Calculated properties

orthorhombic Li$_5$NI$_2$ [Immm]
functional: AK13
electron effective mass m*: 0.56 m0

orthorhombic platinum diboride [Pmmn]
functional: rSCAN
E$_{form}$: 0.21 eV per atom